DFT results

Rb2AuBr (R-3m), on the lattice of Rb2AuCl; GAM (remark: without LO-TO splitting); ω_max(Γ) 94 cm^-1
Cu3AsSe4 (I-42m), -0.8% uniaxial strain along [001]; DFT (r2SCAN) (remark: without LO-TO splitting); ω_max(Γ) 228 cm^-1
MgCdHg₄Te₆ (#156), +0.5% biaxial strain parallel to (0001); DFT-PBEsol (remark: without LO-TO splitting); ω_max(Γ) 252 cm^-1
Hf₄TaW₃Si₄ (#121), ε_biax = -2.25% in the (001) plane, all other strains zero; MACE-MPA-0 (machine-learned potential) (remark: without LO-TO splitting); ω_max(Γ) 375 cm^-1
Mo₈NbW (#2); PET-OMat-S (machine-learned potential) (remark: without LO-TO splitting); ω_max(Γ) 261 cm^-1
A15 Mo3Sn (Pm-3n); PET-OMAD-S (machine-learned potential) (remark: without LO-TO splitting); ω_max(Γ) 250 cm^-1
Ni₂C (#58); DFT (r2SCAN) (remark: without LO-TO splitting); ω_max(Γ) 665 cm^-1
ZrSi₄C₅ (#82), using the TiSi₄C₅ cell parameters; DFT-PBEsol (remark: without LO-TO splitting); ω_max(Γ) 846 cm^-1
MgIn₂SeS₃ (#1), uniaxial [100] strain of +3.6%; DFT-PBEsol (remark: without LO-TO splitting); ω_max(Γ) 336 cm^-1
ScGaAl₃As₅ (#44); DFT-PBEsol (remark: without LO-TO splitting); ω_max(Γ) 378 cm^-1
BeS (#136), +1.5% biaxial strain parallel to (001); DFT-PBEsol (remark: without LO-TO splitting); ω_max(Γ) 618 cm^-1
Ti₂Zr₄B₃C (#5), using the Hf₂Zr₄B₃C cell parameters; DFT (r2SCAN) (remark: without LO-TO splitting); ω_max(Γ) 538 cm^-1
SrZrSi2O7 (C2); SevenNet-l3i5 (machine-learned potential) (remark: without LO-TO splitting); ω_max(Γ) 941 cm^-1
MgTe (#166), uniaxial [11-20] strain of -1%; rVV10 (remark: without LO-TO splitting); ω_max(Γ) 246 cm^-1
CdAl2SiN4 (I-42m), at 10 GPa; DFT (r2SCAN) (remark: without LO-TO splitting); ω_max(Γ) 890 cm^-1
NaBaSeF (#129), using the NaBaTeF cell parameters; DFT (r2SCAN) (remark: without LO-TO splitting); ω_max(Γ) 254 cm^-1